Relaxed structures from a DFT study of these cases:
- Mo(CO)6 adsorbed on a full inhibitor layer of octylphosphonic acid (bound by OctPO3H2 + OH* → PC8H18O3* + H2O; 4.1 per nm²) on amorphous SiO2 with 4.1 OH per nm²
- the reaction [C8H18O3P]* + Mo(CO)6 → [C8H18O3P]Mo(CO)5* + CO at a full inhibitor layer of octylphosphonic acid (bound by OctPO3H2 + OH* → PC8H18O3* + H2O; 4.1 per nm²) on amorphous SiO2 with 4.1 OH per nm²
- the reaction Mo(CO)6 → Mo(CO)5* + CO at a full inhibitor layer of octylphosphonic acid (bound by OctPO3H2 + OH* → PC8H18O3* + H2O; 4.1 per nm²) on amorphous SiO2 with 4.1 OH per nm²
- Mo(CO)6 adsorbed on a full inhibitor layer of octylphosphonic acid (bound by OctPO3H2 + OH* → PC8H18O3* + H2O; 4.1 per nm²), less one molecule per cell, on amorphous SiO2 with 4.1 OH per nm²
- the reaction [C8H18O3P]* + Mo(CO)6 → [C8H18O3P]Mo(CO)5* + CO at a full inhibitor layer of octylphosphonic acid (bound by OctPO3H2 + OH* → PC8H18O3* + H2O; 4.1 per nm²), less one molecule per cell, on amorphous SiO2 with 4.1 OH per nm²
- the reaction Mo(CO)6 → Mo(CO)5* + CO at a full inhibitor layer of octylphosphonic acid (bound by OctPO3H2 + OH* → PC8H18O3* + H2O; 4.1 per nm²), less one molecule per cell, on amorphous SiO2 with 4.1 OH per nm²

They can include metastable forms and reference structures, such as a clean host or a free molecule. Learned potentials proposed many of the starting structures, and made any amorphous part.

A slab (C46H97MoO76P5Si29), relaxed in r2SCAN+rVV10 with the first 34 atoms held:
254
Lattice="12.0481 0 0 -0.1842 12.0409 0 0 0 40" pbc="T T F"
H 6.495 8.504 6
H 1.397 2.37 6.221
H 5.891 4.253 6.189
H 11.44 11.547 6.236
O 0.269 11.591 6.618
O 0.771 2.226 6.933
O 8.161 3.645 7.092
H 10.633 4.226 7.212
Si 6.606 3.958 7.436
Si 6.571 8.685 7.449
Si 0.771 0.764 7.654
O 7.192 10.182 7.744
H 2.94 4.14 7.884
Si 9.444 3.98 8.027
O 5.941 2.668 8.148
O 7.549 7.546 8.092
O 5.076 8.57 8.086
O 2.237 0.405 8.21
O 6.488 5.182 8.481
O 9.145 0.083 8.704
O 11.695 0.874 8.784
O 9.067 5.368 8.81
O 3.884 10.753 8.875
O 9.703 2.679 8.951
Si 7.654 6.183 8.968
Si 7.948 10.878 9.001
Si 3.326 0.06 9.346
Si 10.2 1.178 9.301
Si 4.285 9.267 9.312
O 8.806 9.659 9.647
O 2.968 8.441 9.835
O 6.863 11.426 10.101
O 5.329 9.28 10.562
O 2.308 11.819 10.685
Si 3.006 4.292 9.323
O 2.985 5.886 9.463
O 4.473 1.166 9.665
Si 5.364 2.523 9.684
O 4.378 3.755 9.982
O 1.792 3.561 10.112
O 7.347 6.428 10.548
Si 2.831 7.021 10.569
O 10.282 1.082 10.91
O 6.477 2.641 10.892
O 1.366 6.822 11.241
Si 9.219 9.468 11.197
O 10.722 9.985 11.386
O 11.697 3.252 11.477
Si 1.266 3.308 11.625
O 4.12 7.02 11.571
O 9.007 7.974 11.739
Si 7.108 11.451 11.702
O 8.991 3.167 11.771
Si 10.415 2.372 11.896
Si 4.948 8.394 11.905
Si 7.666 7.084 11.995
Si 2.003 0.31 12.123
Si 7.564 2.451 12.095
O 8.248 10.398 12.082
O 7.817 0.856 12.157
O 1.951 1.94 12.205
O 0.314 11.841 12.282
O 6.393 7.995 12.503
O 1.625 4.595 12.563
Si 1.081 6.122 12.683
Si 11.423 10.616 12.691
O 5.853 11.073 12.659
O 3.904 9.213 12.843
O 7.954 6.082 13.214
O 11.596 6.149 13.242
O 0.212 9.369 13.28
O 2.716 11.61 13.261
O 10.698 1.895 13.401
O 7.252 2.807 13.678
O 1.839 7.166 13.685
O 10.342 11.272 13.705
Si 3.286 10.245 13.931
Si 1.06 8.46 14.31
Si 5.892 11.143 14.288
Si 10.392 0.688 14.428
O 4.202 4.517 14.448
O 6.28 0.627 14.656
H 3.282 4.292 14.723
Si 11.088 6.547 14.754
O 9.562 6.951 14.831
O 7.095 10.158 14.81
O 8.864 0.953 14.925
Si 7.441 1.713 14.883
O 6.238 5.868 14.874
Si 7.937 6.351 14.854
O 2.199 9.469 14.862
O 4.507 10.635 14.912
H 3.773 7.273 14.961
H 9.88 9.356 15.216
O -0.031 7.796 15.318
O 1.615 4.143 15.483
P 4.963 5.356 15.541
O 7.443 7.822 15.64
O 11.424 0.637 15.655
O 11.373 5.283 15.754
H 9.255 10.879 15.814
O 8.339 5.131 15.928
C 3.9 6.742 15.905
P 7.684 9.297 15.973
H 11.642 1.48 16.099
H 2.923 6.296 16.12
C 9.376 9.824 16.06
O 7.151 2.233 16.419
P 0.467 4.378 16.38
H 4.856 8.541 16.584
O 11.715 3.08 16.766
O 5.209 4.515 16.779
H 4.781 2.892 16.984
C 4.336 7.691 17.023
H 11.221 10.088 17.018
H 10.771 3.318 17.141
H 2.334 8.467 17.14
O 4.79 1.914 17.19
O 6.922 9.606 17.274
C 10.223 9.768 17.332
H 6.641 10.597 17.391
O 6.204 11.993 17.375
P 6.253 1.43 17.48
P 8.629 4.926 17.454
H 6.414 4.746 17.58
H 10.307 6.592 17.567
O 9.466 3.71 17.677
H 5.055 7.207 17.692
H 10.333 8.751 17.704
H 3.047 4.98 17.801
H 0.96 6.242 17.782
C 3.144 8.209 17.828
C 0.915 5.159 17.936
H 3.783 10.252 18.03
H 9.408 11.647 17.981
H 8.734 7.22 18.075
O 7.246 4.91 18.171
C 9.419 6.371 18.161
H 0.396 11.589 18.254
H 2.287 3.547 18.415
C 9.725 10.699 18.433
C 2.254 4.64 18.467
H 2.769 7.404 18.469
H 0.102 4.967 18.644
C 3.472 9.426 18.682
H 11.617 0.868 18.802
H 8.804 1.751 18.837
H 8.833 10.27 18.901
H 2.555 1.066 19.149
C 6.678 2.006 19.109
H 6.567 3.091 19.114
C -0.169 11.957 19.118
H 5.496 8.911 19.218
H 2.56 9.763 19.192
H 11.501 7.456 19.349
H 4.538 5.802 19.402
C 10.769 10.989 19.508
C 8.063 1.619 19.63
C 9.825 6.146 19.623
H 5.884 1.602 19.749
H 10.337 5.181 19.707
C 4.558 9.172 19.719
H 1.39 2.197 19.811
H 11.219 10.049 19.85
H 8.074 0.562 19.917
H 4.508 4.136 19.917
C 2.578 5.1 19.888
C 1.958 1.288 20.042
H 4.928 11.266 19.981
C 4.083 5.124 20.134
H 2.177 6.108 20.057
C 10.744 7.258 20.119
H 10.172 8.185 20.226
C 0.964 0.162 20.287
H 8.932 6.074 20.253
H 4.286 8.302 20.333
H 10.258 11.408 20.379
H 10.566 2.352 20.466
H 8.369 3.552 20.481
H 1.32 11.276 20.522
H 2.079 4.453 20.622
C 4.787 10.379 20.613
C 8.454 2.508 20.805
H 6.25 6.617 20.922
H 1.139 8.118 20.889
H 6.887 10.089 20.943
H 3.563 2.371 21.039
H 0.372 0.402 21.182
C 2.873 1.546 21.232
H 3.882 10.568 21.205
C 9.868 2.27 21.31
H 11.944 5.952 21.327
H 6.546 4.96 21.406
C 11.469 6.938 21.419
H 3.471 0.662 21.466
C 4.48 5.567 21.534
C 5.982 10.238 21.544
H 7.738 2.383 21.628
H 9.965 1.243 21.687
C 5.97 5.857 21.665
H 3.92 6.473 21.796
C 0.49 7.969 21.765
H 6.436 0.326 21.86
H 0.327 3.354 21.955
H 10.099 4.274 22.048
H 0.016 8.938 21.952
H 2.295 1.798 22.125
H 10.751 6.854 22.244
H 5.868 9.332 22.153
O 9.422 9.873 22.193
H 4.184 4.806 22.267
H 3.115 8.633 22.342
C 10.277 3.251 22.401
H 8.114 7.469 22.436
C 6.152 11.45 22.447
H 1.763 6.558 22.748
C 11.734 3.117 22.816
H 8.467 5.807 22.913
C 1.356 7.556 22.95
H 1.443 10.405 22.975
H 11.953 2.072 23.068
C 6.37 6.339 23.053
C 7.851 6.681 23.147
H 7.04 11.365 23.075
H 5.29 11.576 23.109
C 2.504 8.517 23.245
H 9.629 3.118 23.276
H 5.77 7.219 23.315
C 9.475 10.207 23.284
H 2.162 4.208 23.477
C 2.043 9.886 23.727
H 11.847 5.046 23.755
H 6.118 5.571 23.793
H 0.73 7.451 23.845
C 0.067 4.01 23.99
H 3.159 8.071 24
H 2.888 10.534 23.971
H 8.13 7.021 24.147
C 1.547 3.927 24.336
H 1.827 2.909 24.62
H 1.434 9.787 24.63
O 8.213 1.454 24.772
C 8.734 0.452 24.938
H 11.512 3.732 24.862
O 0.384 0.265 25.064
C 11.28 11.704 25.125
H 1.807 4.591 25.162
Mo 9.491 10.696 25.276
C 7.653 9.788 25.406
O 6.621 9.303 25.454
C 10.443 8.912 25.64
O 10.964 7.915 25.838
C 9.459 11.061 27.298
O 9.433 11.251 28.422

A slab (C46H97MoO76P5Si29), relaxed in r2SCAN+rVV10 with the first 34 atoms held:
254
Lattice="12.0481 0 0 -0.1842 12.0409 0 0 0 40" pbc="T T F"
H 6.495 8.504 6
H 1.397 2.37 6.221
H 5.891 4.253 6.189
H 11.44 11.547 6.236
O 0.269 11.591 6.618
O 0.771 2.226 6.933
O 8.161 3.645 7.092
H 10.633 4.226 7.212
Si 6.606 3.958 7.436
Si 6.571 8.685 7.449
Si 0.771 0.764 7.654
O 7.192 10.182 7.744
H 2.94 4.14 7.884
Si 9.444 3.98 8.027
O 5.941 2.668 8.148
O 7.549 7.546 8.092
O 5.076 8.57 8.086
O 2.237 0.405 8.21
O 6.488 5.182 8.481
O 9.145 0.083 8.704
O 11.695 0.874 8.784
O 9.067 5.368 8.81
O 3.884 10.753 8.875
O 9.703 2.679 8.951
Si 7.654 6.183 8.968
Si 7.948 10.878 9.001
Si 3.326 0.06 9.346
Si 10.2 1.178 9.301
Si 4.285 9.267 9.312
O 8.806 9.659 9.647
O 2.968 8.441 9.835
O 6.863 11.426 10.101
O 5.329 9.28 10.562
O 2.308 11.819 10.685
Si 3.003 4.292 9.324
O 2.969 5.884 9.474
O 4.472 1.168 9.665
Si 5.363 2.525 9.684
O 4.378 3.759 9.979
O 1.794 3.552 10.112
O 7.336 6.43 10.544
Si 2.829 7.024 10.577
O 10.28 1.083 10.909
O 6.475 2.644 10.893
Si 9.204 9.461 11.202
O 1.373 6.834 11.27
O 10.711 9.963 11.394
O 11.696 3.255 11.47
Si 1.263 3.305 11.623
O 4.12 7.024 11.573
O 8.989 7.968 11.749
Si 7.101 11.458 11.703
O 8.992 3.172 11.77
Si 10.415 2.375 11.892
Si 4.942 8.399 11.909
Si 7.646 7.078 11.994
Si 1.994 0.309 12.118
Si 7.566 2.454 12.093
O 8.233 10.396 12.086
O 7.823 0.859 12.15
O 1.943 1.936 12.207
O 0.304 11.836 12.245
O 6.386 8.001 12.507
O 1.625 4.588 12.565
Si 1.089 6.116 12.703
Si 11.438 10.602 12.679
O 5.832 11.115 12.656
O 3.901 9.221 12.849
O 7.906 6.054 13.202
O 11.597 6.143 13.243
O 0.251 9.362 13.256
O 2.686 11.603 13.268
O 10.705 1.896 13.396
O 7.257 2.803 13.678
O 1.851 7.14 13.727
O 10.379 11.267 13.709
Si 3.269 10.244 13.938
Si 1.062 8.447 14.314
Si 5.863 11.169 14.286
Si 10.402 0.685 14.418
O 4.079 4.621 14.45
O 6.265 0.643 14.693
Si 11.056 6.552 14.74
H 3.169 4.381 14.755
Si 7.893 6.333 14.839
O 9.526 6.937 14.799
O 7.053 10.156 14.775
O 8.86 0.915 14.882
Si 7.455 1.707 14.88
O 6.188 5.839 14.878
O 2.195 9.457 14.879
O 4.482 10.659 14.916
H 9.792 9.376 15.024
H 3.916 7.464 15.338
O -0.062 7.804 15.296
O 1.566 4.16 15.496
P 4.919 5.334 15.567
O 7.39 7.811 15.576
O 11.413 0.666 15.663
O 11.328 5.303 15.765
H 9.228 10.855 15.775
O 8.305 5.149 15.944
P 7.662 9.279 15.91
C 9.352 9.783 15.932
H 11.613 1.51 16.11
C 3.954 6.73 16.147
H 2.932 6.358 16.275
O 7.247 2.249 16.419
P 0.428 4.418 16.4
O 5.189 4.396 16.73
O 11.689 3.126 16.83
H 11.247 9.952 16.792
H 4.935 2.826 17.128
C 10.267 9.614 17.136
H 10.739 3.366 17.19
H 5.468 7.787 17.225
H 3.143 9.019 17.229
O 6.952 9.577 17.24
C 4.494 7.347 17.433
H 10.392 8.57 17.411
H 6.752 10.589 17.394
O 6.46 11.988 17.406
O 5.011 1.884 17.461
P 8.565 4.946 17.474
P 6.5 1.419 17.571
H 6.356 4.687 17.558
H 10.227 6.599 17.621
O 9.426 3.75 17.706
H 1.123 6.295 17.692
H 0.455 11.254 17.841
H 2.947 4.583 17.884
C 0.9 5.247 17.923
C 3.574 8.413 18.031
H 9.505 11.429 17.992
H 8.659 7.245 18.126
O 7.169 4.905 18.162
C 9.333 6.386 18.21
H 4.667 6.558 18.171
C 9.857 10.451 18.339
H 2.981 0.101 18.445
H 2.729 7.916 18.524
H 4.773 10.148 18.453
H 11.867 0.545 18.621
C 2.099 4.555 18.574
H 0.031 5.24 18.589
H 9.205 1.658 18.683
H 1.868 3.495 18.719
C 0.057 11.591 18.804
H 9.009 9.985 18.855
C 4.286 9.348 19.018
H 2.139 1.5 19.059
C 7.118 1.942 19.158
H 7.032 3.028 19.212
H 6.038 8.123 19.289
C 11.021 10.649 19.301
C 2.529 0.519 19.351
H 11.416 7.437 19.371
C 8.531 1.487 19.525
H 11.484 9.681 19.513
H 4.606 4.761 19.586
H 3.537 9.843 19.644
H 8.528 0.413 19.73
H 10.25 5.181 19.748
C 9.741 6.148 19.672
H 2.61 6.249 19.815
C 1.191 11.687 19.809
H 6.391 1.531 19.867
C 2.524 5.16 19.908
C 5.331 8.684 19.909
H 1.561 10.676 20.03
H 4.366 1.377 20.114
H 11.102 2.225 20.099
H 6.488 10.484 20.076
C 10.668 7.257 20.154
H 10.105 8.191 20.246
H 8.85 6.077 20.305
H 10.648 11.016 20.264
C 3.584 0.687 20.429
C 3.858 4.589 20.371
H 3.771 3.499 20.463
H 8.907 3.328 20.562
H 4.858 7.946 20.569
C 9.055 2.255 20.736
H 1.753 4.976 20.668
H 7.9 8.477 20.693
C 6.13 9.681 20.737
H 3.875 11.775 20.675
H 0.983 0.033 20.758
H 1.081 8.086 20.789
C 10.528 1.987 21.005
H 10.676 0.915 21.183
H 6.465 5.018 21.209
H 3.144 1.078 21.351
H 11.876 5.98 21.389
C 7.324 9.042 21.436
H 8.641 10.763 21.381
H 1.1 2.564 21.51
C 11.419 6.975 21.45
H 5.483 10.168 21.48
H 8.458 2.003 21.622
H 4.373 6.259 21.635
C 4.376 5.163 21.682
C 0.468 8.008 21.699
H 0.014 8.996 21.838
H 5.801 3.577 21.948
H 11.016 3.841 21.993
C 5.783 4.673 21.998
H 3.157 8.536 22.006
C 8.231 10.06 22.112
C 11.111 2.763 22.18
H 6.97 8.307 22.167
H 10.725 6.941 22.299
C 0.522 2.405 22.432
O 5.782 1.048 22.5
H 3.697 4.897 22.501
H 1.674 10.499 22.513
H 0.59 1.33 22.644
H 9.07 9.588 22.629
H 1.729 6.639 22.755
H 7.677 10.65 22.847
H 8.417 4.952 22.884
C 1.388 7.675 22.867
H 3.233 2.784 22.984
C 2.615 8.583 22.959
H 10.525 2.56 23.085
H 1.198 4.24 23.336
C 2.294 10.038 23.284
C 6.304 5.122 23.356
H 6.294 6.217 23.406
H 3.208 10.635 23.358
C 5.912 0.736 23.59
C 1.178 3.169 23.574
H 7.732 3.511 23.623
C 7.708 4.605 23.642
H 3.298 8.184 23.716
H 0.827 7.714 23.809
C 2.59 2.671 23.861
H 2.573 1.609 24.119
H 5.617 4.779 24.137
H 1.764 10.122 24.237
H 0.563 3.069 24.476
H 8.072 4.93 24.618
H 3.055 3.213 24.688
O 5.961 9.143 24.655
O 9.387 0.378 24.822
C 6.024 10.24 24.965
C 8.279 0.3 25.085
Mo 6.275 0.175 25.53
C 4.277 0.054 25.997
C 6.251 2.147 26.109
O 2.991 12.016 26.281
O 6.217 3.238 26.44
C 6.574 11.653 27.446
O 6.852 11.346 28.509

A slab (C46H97MoO76P5Si29), relaxed in r2SCAN+rVV10 with the first 34 atoms held:
254
Lattice="12.0481 0 0 -0.1842 12.0409 0 0 0 40" pbc="T T F"
H 6.495 8.504 6
H 1.397 2.37 6.221
H 5.891 4.253 6.189
H 11.44 11.547 6.236
O 0.269 11.591 6.618
O 0.771 2.226 6.933
O 8.161 3.645 7.092
H 10.633 4.226 7.212
Si 6.606 3.958 7.436
Si 6.571 8.685 7.449
Si 0.771 0.764 7.654
O 7.192 10.182 7.744
H 2.94 4.14 7.884
Si 9.444 3.98 8.027
O 5.941 2.668 8.148
O 7.549 7.546 8.092
O 5.076 8.57 8.086
O 2.237 0.405 8.21
O 6.488 5.182 8.481
O 9.145 0.083 8.704
O 11.695 0.874 8.784
O 9.067 5.368 8.81
O 3.884 10.753 8.875
O 9.703 2.679 8.951
Si 7.654 6.183 8.968
Si 7.948 10.878 9.001
Si 3.326 0.06 9.346
Si 10.2 1.178 9.301
Si 4.285 9.267 9.312
O 8.806 9.659 9.647
O 2.968 8.441 9.835
O 6.863 11.426 10.101
O 5.329 9.28 10.562
O 2.308 11.819 10.685
Si 2.994 4.291 9.326
O 2.953 5.884 9.477
O 4.471 1.17 9.665
Si 5.359 2.528 9.682
O 4.373 3.761 9.977
O 1.79 3.549 10.118
O 7.343 6.432 10.544
Si 2.832 7.026 10.581
O 10.281 1.073 10.906
O 6.473 2.655 10.887
Si 9.22 9.471 11.201
O 1.384 6.845 11.292
O 10.723 9.982 11.412
O 11.7 3.241 11.492
Si 1.268 3.3 11.634
O 4.134 7.017 11.564
O 8.996 3.175 11.745
O 9 7.977 11.744
Si 7.114 11.461 11.699
Si 10.409 2.365 11.888
Si 4.951 8.394 11.904
Si 7.659 7.085 11.991
Si 2.009 0.303 12.131
O 7.814 0.87 12.148
Si 7.569 2.466 12.081
O 8.26 10.416 12.082
O 1.955 1.932 12.213
O 0.319 11.834 12.305
O 6.398 8.007 12.502
O 1.625 4.59 12.57
Si 1.098 6.12 12.721
Si 11.443 10.596 12.716
O 5.861 11.083 12.658
O 3.903 9.207 12.841
O 7.918 6.063 13.202
O 11.605 6.158 13.261
O 0.265 9.35 13.259
O 2.734 11.606 13.266
O 10.66 1.863 13.386
O 7.279 2.831 13.666
O 1.86 7.137 13.752
O 10.383 11.224 13.781
Si 3.307 10.24 13.936
Si 1.08 8.455 14.33
Si 5.907 11.187 14.283
Si 10.374 0.673 14.437
O 4.104 4.597 14.485
O 6.232 0.687 14.629
H 3.189 4.368 14.777
Si 7.892 6.369 14.832
Si 11.062 6.584 14.752
O 9.529 6.971 14.8
O 7.194 10.305 14.813
O 8.834 0.912 14.904
Si 7.44 1.725 14.863
O 6.194 5.85 14.881
O 2.219 9.471 14.876
O 4.547 10.612 14.907
H 3.916 7.463 15.325
O -0.053 7.831 15.318
H 9.871 9.864 15.394
O 1.54 4.15 15.472
O 7.352 7.881 15.462
P 4.935 5.348 15.587
O 11.415 0.735 15.651
O 11.332 5.342 15.789
P 7.644 9.311 15.924
O 8.299 5.218 15.981
H 11.585 1.601 16.072
C 3.936 6.731 16.136
H 2.916 6.338 16.217
C 9.352 9.583 16.311
O 7.187 2.256 16.401
P 0.419 4.419 16.392
H 9.752 8.612 16.597
O 11.648 3.142 16.809
O 5.214 4.438 16.77
H 4.817 2.857 16.988
H 11.661 10.877 16.951
H 2.845 8.854 17.129
H 9.248 11.591 17.137
O 4.842 1.88 17.209
H 10.719 3.407 17.199
O 6.788 9.565 17.18
H 5.345 7.863 17.284
H 6.577 10.566 17.336
O 6.305 11.997 17.33
C 4.386 7.373 17.444
C 9.585 10.594 17.438
P 6.318 1.427 17.465
P 8.581 5.046 17.511
H 10.204 6.753 17.54
H 6.387 4.761 17.616
H 1.161 6.24 17.731
O 9.446 3.859 17.768
C 11.056 10.642 17.829
H 2.98 4.551 17.861
C 0.926 5.189 17.93
C 3.373 8.397 17.97
H 8.632 7.36 18.082
H 4.542 10.187 18.123
O 7.191 5.003 18.216
C 9.341 6.532 18.174
H 4.559 6.598 18.196
H 11.371 9.651 18.178
H 8.984 10.314 18.31
H 1.509 0.036 18.43
C 2.133 4.475 18.548
H 11.148 0.614 18.576
H 0.066 5.173 18.608
H 2.61 7.878 18.565
H 1.923 3.404 18.65
C 4 9.516 18.796
H 8.914 1.902 18.871
C 11.316 11.673 18.916
C 6.769 1.978 19.093
H 6.642 3.061 19.136
H 11.552 7.562 19.166
H 3.202 10.125 19.233
C 0.736 11.764 19.301
H 5.731 8.427 19.516
C 8.158 1.586 19.591
H 4.646 4.937 19.561
C 9.818 6.396 19.626
H 1.095 10.763 19.568
H 8.228 0.497 19.688
H 5.994 1.541 19.737
H 10.301 5.422 19.762
H 2.488 6.156 19.844
H 10.721 11.424 19.804
C 2.529 5.061 19.899
C 4.934 9.066 19.913
H 6.212 10.794 19.935
H 3.245 1.087 20.007
C 10.804 7.51 19.967
H 10.287 8.478 19.956
H 0.834 1.676 20.214
C 3.93 4.656 20.342
H 8.961 6.411 20.306
H 3.996 3.565 20.433
C 1.187 0.667 20.466
H 1.257 8.356 20.603
H 4.378 8.45 20.632
C 5.547 10.263 20.629
H 1.795 4.772 20.663
H 8.296 3.341 20.811
C 2.657 0.717 20.857
C 8.413 2.257 20.933
H 4.749 10.975 20.873
H 10.549 2.493 20.977
H 2.815 11.734 21.039
H 6.437 5.347 21.218
H 0.592 0.349 21.333
H -0.052 6.337 21.318
C 11.542 7.336 21.286
H 10.009 0.91 21.501
C 0.584 8.387 21.471
H 0.135 9.388 21.461
H 7.627 1.953 21.637
C 9.774 1.98 21.557
H 4.163 6.401 21.562
C 4.331 5.319 21.652
H 7.16 9.293 21.687
C 6.298 9.935 21.911
H 2.565 2.586 21.955
H 7.464 11.761 22.013
C 2.92 1.562 22.093
C 5.779 5.083 22.056
H 10.835 7.374 22.124
H 3.052 9.407 22.052
H 0.31 3.477 22.155
H 5.942 4.014 22.244
O 9.806 10.146 22.202
H 3.984 1.611 22.337
H 3.668 4.976 22.456
H 5.645 9.354 22.571
C 6.751 11.202 22.624
H 1.921 7.235 22.699
C 1.408 8.205 22.737
H 5.897 11.857 22.819
H 2.398 1.15 22.962
C 9.787 2.434 23.014
H 8.322 5.841 22.972
C 2.434 9.312 22.952
H 9.315 3.421 23.07
H 11.334 4.578 23.057
H 6.055 6.955 23.064
H 1.913 10.27 23.061
C 11.988 3.704 23.161
C 6.173 5.889 23.288
C 9.805 9.947 23.326
H 11.711 1.597 23.568
H 9.137 1.762 23.585
H 0.744 8.157 23.609
H 7.23 10.995 23.583
C 11.152 2.536 23.683
H 1.682 4.896 23.682
C 7.593 5.612 23.756
H 7.716 4.561 24.022
H 3.908 8.146 24.032
C 1.102 4.06 24.077
H 5.471 5.671 24.101
H 1.78 3.214 24.21
C 3.323 9.061 24.161
H 4.023 9.882 24.328
H 7.851 6.203 24.637
H 11.003 2.673 24.76
O 10.809 6.596 24.973
H 0.735 4.35 25.064
C 10.462 7.678 25.084
H 2.728 8.945 25.07
O 6.758 8.678 25.264
C 7.856 8.988 25.286
Mo 9.814 9.614 25.355
C 11.733 10.345 25.439
O 0.729 10.801 25.492
C 9.14 11.519 25.711
O 8.944 0.529 25.943
C 9.851 9.286 27.382
O 9.875 9.102 28.508
